hexagonal ScRhB (P$\bar{6}$2m) by r2SCAN -> mass density 6.82 g/cc, energy above the convex hull of competing phases 171 meV per atom, cohesive energy 5.99 eV per atom, density of states at the Fermi energy 0.29 per eV per atom
monoclinic NaLiTi$_{2}$H$_{2}$F$_{12}$ (C2/c) by G0W0 from r²SCAN -> smallest direct energy gap from single-shot GW with r²SCAN orbitals and eigenvalues 9.26 eV, ΔE$_{g}$ (direct minus fundamental, G0W0 from r²SCAN) 0.00 eV
monoclinic Ag$_{2}$Be$_{2}$SnS$_{5}$ (P2$_{1}$) by r²SCAN+rVV10 -> E$_{f}$ -0.6 eV per atom
cubic Cs$_{8}$Cu$_{6}$ReF$_{18}$ (Fm$\bar{3}$m) by r²SCAN+U (remark: the magnetic order is undecided) -> net magnetic moment μ 0.1 Bohr magnetons per atom
triclinic SrV$_{4}$O$_{10}$ (P$\bar{1}$) by r²SCAN+U (remark: the magnetic order is undecided) -> largest local moment 0.66 Bohr magnetons, saturation magnetization 0.12 T, energy by which FM order is favored over the best competing order 0.0 meV per magnetic atom
Mg2Zn2SiN4 (P-1) by r²SCAN+rVV10 -> E$_{f}$ -0.8 eV per atom
trigonal SrTiO (P$\bar{3}$m1) by r2SCAN -> cell volume per atom 18 Å³ per atom
trigonal TiTaB$_{2}$N (P3m1) by PBEsol -> shear elastic modulus 234.5 GPa, Young's modulus E 558 GPa
monoclinic YRh(BO$_{3}$)$_{2}$ (P2/c) by r2SCAN -> E$_{f}$ -2.5 eV per atom
hexagonal Ir$_{3}$In$_{3}$B (P$\bar{6}$2m) by r²SCAN+rVV10 -> shear elastic modulus 85 GPa, Young's modulus E 221 GPa
monoclinic Cr$_{2}$Si$_{5}$O$_{12}$ (C2) by r²SCAN+U -> E$_{f}$ -2.8 eV per atom
orthorhombic Cr$_{2}$RuSb$_{6}$ (Pnnm) by r²SCAN+rVV10 -> cell volume per atom 22 Å³ per atom